GGA-PBE predicts that SnNiAg2 [Pm] has a density of states within about 0.2 eV of the Fermi level of 0.434 states/eV per atom.
GGA-PBEsol predicts that Mn2PI [Cm] has a density of states within about 0.4 eV of the Fermi level of 0.441 states/eV per atom and a largest spin moment on one atom of 3.707 μB.
GGA-PBE gives Bi2NiRu [P-3m1] (+1.6% biaxial strain parallel to (0001)) a volume of 21 Å³ per atom.
MACE-MPA-0 (machine-learned potential) predicts that MgSiO3 [C2/m] (-3% biaxial strain parallel to (100)) has a lowest optical phonon at the zone centre (negative if imaginary) of 110.6 cm⁻¹.
DFT-LDA predicts that rutile SnO2 (+1% biaxial strain parallel to (110)) has an energy relative to the unstrained cell of 3.754 meV/atom and a mean in-plane stress, positive in tension of 5.020 GPa.
DFT-LDA gives ordered InSe0.5S0.5 [R3m] (-1.5% [0001] uniaxial strain) a volume of 26 Å³ per atom.
SevenNet-l3i5+D3(BJ) (machine-learned potential) predicts that PbSiP2 [P3m1] (+0.8% biaxial strain in the (0001) plane) has a volume of 25 Å³ per atom.
PET-OMat-S (machine-learned potential) predicts that La2Ni5Cu5 [Amm2] (-4.5% biaxial strain in the (001) plane, other dimensions held) has an energy relative to the unstrained cell of 57.18 meV/atom and a mean in-plane stress, positive in tension of -15.54 GPa.